r2SCAN gives monoclinic AlNa2Si3ON5 in P2_1 a smallest cell that fits GaN(0001) within 2% of 53 Å² and a strain at the best simple match to GaN(0001) of 14.0 %.